{"compound": "film of NbTl on Al2O3", "method": "DFT (r2SCAN)", "remark": "a learned potential made the glass; this method failed a lab check: effective work function on HfO₂", "effective work function [eV]": 4.29}
{"compound": "cubic LaMg (110) on a monoclinic Cu2SnS3 (010) substrate", "method": "r²SCAN+rVV10", "remark": "this method failed a lab check: work of separation", "work of separation [J/m²]": 3.15}
{"compound": "I4/mmm Na3PaF8(001) on I-4 ZnAl2Se4(100)", "method": "r²SCAN+rVV10 with HSE06 band edges", "valence offset (film less substrate) [eV]": -0.765, "conduction offset (film less substrate) [eV]": 2.31}
{"compound": "F-43m HfPdSn(110) on P-4m2 Si3Ge(112) [diamond structure (110)]", "method": "r²SCAN+rVV10 with HSE06 band edges", "valence offset (film less substrate) [eV]": 0.0173, "conduction offset (film less substrate) [eV]": -0.227}
{"compound": "Pm-3m SrZrO3(100) on P-4m2 InGaP2(100) [zincblende (110)], fit 3", "method": "r²SCAN+rVV10", "work of separation [J/m²]": 0.969, "shortest distance across [Å]": 2.22, "interface dipole [eV]": -1.85}
{"compound": "hexagonal SrPd5 (0001) on a rhombohedral Sr3V2O8 (0001) substrate", "method": "r²SCAN+rVV10", "remark": "this method failed a lab check: work of separation", "work of separation [J/m²]": 1.36}
{"compound": "P63/mmc La(0001) on P-3m1 BaMg2P2(0001)", "method": "r²SCAN+rVV10", "remark": "this method failed a lab check: work of separation", "work of separation [J/m²]": 1.38}
{"compound": "cubic CoAl (100) on a tetragonal BiOI (001) substrate", "method": "r²SCAN+rVV10", "shortest distance across [Å]": 2.55, "interface dipole [eV]": -0.172}
{"compound": "La0.6Hf0.4O1.7/GaN stack", "method": "r²SCAN with hybrid band edges", "remark": "a learned potential made the glass; this method failed a lab check: barrier for electrons", "electron barrier [eV]": 1.77}
{"compound": "amorphous Ga0.9Hf0.1O1.55 on GaN", "method": "r²SCAN with hybrid band edges", "remark": "a learned potential made the glass", "hole barrier [eV]": 1.16}
{"compound": "cubic Al (100) on a tetragonal V8N (100) substrate", "method": "r²SCAN+rVV10", "work of separation [J/m²]": 3.99, "shortest distance across [Å]": 2.51, "contact potential [eV]": -0.561}
{"compound": "LaOBr on MoS2", "method": "r²SCAN+rVV10 with HSE06 band edges", "remark": "this method failed a lab check: barrier for holes", "hole barrier from the lower sheet into the upper [eV]": 1.67}